First-principles data

DFT (LDA) gives Cd substituting for Au in K3Au3Sb2 (space group R-3m) (1 in 12) (remark: doubtful: a missing or small moment may come from starting with too little spin, or none) a total spin moment per cell of 0.000 μB and a largest on-site spin moment of 0.000 μB.
LDA+U predicts that a neutral vacant sulfur site (next to 3 Cr and 1 Cu) in cubic CuAlCr₄S₈ (space group F4̄3m) (cell size N_atoms = 28) has a total spin moment per cell of 26 μB and a largest on-site spin moment of 3.508 μB.
DFT (LDA) gives a molybdenum atom occupying a tellurium lattice site in cubic Cs₂TeCl₆ (space group Fm3̄m) (1 in every 4 substituted) a total spin moment per cell of 1.998 μB and a largest on-site spin moment of 1.515 μB.
DFT (LDA) gives a neutral vacant lithium site (site 2 of 2) in tetragonal Li₃PS₄ (space group I4̄2m) (cell size N_atoms = 32) (remark: doubtful: the moment doesn't fit the electron count, so bands are partly filled on this k-mesh) a total spin moment per cell of 0.558 μB and a largest on-site spin moment of 0.028 μB.